We ran transition-state theory on ωB97M-V//r2SCAN+rVV10 on the etch step (*Ge)2SiCl2 + Cl2(g) → (*Ge)SiCl3 + *GeCl (Cl2 breaking the Si-Ge back bond; once the site has reacted with 1 Cl2; Ge in place of two of the site's Si neighbours) on silicon (100)-(2×1) with a single chlorine on each dimer atom (1.18 nm² supercell) (remark: r2SCAN+rVV10 missed its lab check on barriers; a lower path may exist; includes the strain of a crowded layer) and found that its log10 of the reaction rate per free site (s⁻¹) from the gas at 1 Torr and 25 °C is -5.6, its log10 of the reaction rate per free site (s⁻¹) from the gas at 1 Torr and 250 °C is -2.2, its log10 of the reaction rate per free site (s⁻¹) from the gas at 1 Torr and 600 °C is -0.3, its log10(k/s⁻¹) from the adsorbed state at 25 °C is 1.1 and its log10(k/s⁻¹) from the adsorbed state at 250 °C is 5.5.
We ran transition-state theory on RPBE//r2SCAN+rVV10 on the etch step (*O)3SiF + CH3F(g) → (*O)2SiF2 + *OCH3 (CH3F breaking the Si-O back bond) on α-cristobalite SiO2(101) with 4.9 single silanols per nm² (1.63 nm² cell) (remark: r2SCAN+rVV10 missed its lab check on barriers) and found that its log10 of the reaction rate per free site in s⁻¹ from the gas phase at 1 Torr and 25 °C is -48.7, its log10 of the reaction rate per free site in s⁻¹ from the gas phase at 1 Torr and 250 °C is -26.9 and its log10 of the reaction rate per free site in s⁻¹ from the gas phase at 1 Torr and 600 °C is -15.1.
When the reaction SiCl2(g) + H* → SiHCl2* (insertion in a surface bond) at a surface Ge atom next to Si on H-covered Si(001)-2×1 (2.36 nm² cell) is calculated with transition-state theory on HSE06-D3(BJ)//r2SCAN+rVV10 (remark: not checked against measurements), the log10 of the reaction rate per free site in s⁻¹ from the gas at 1 Torr and 400 °C is 2.1, the log10 of the reaction rate per free site in s⁻¹ from the gas at 1 Torr and 600 °C is 2.1, the log10 of the reaction rate per free site in s⁻¹ from the gas at 1 Torr and 800 °C is 2.1, the log10 of the reaction rate per free site in s⁻¹ from the gas at 1 Torr and 1000 °C is 2.1, the log10(k/s⁻¹) from the adsorbed state at 400 °C is 8.1 and the log10(k/s⁻¹) from the adsorbed state at 600 °C is 9.2.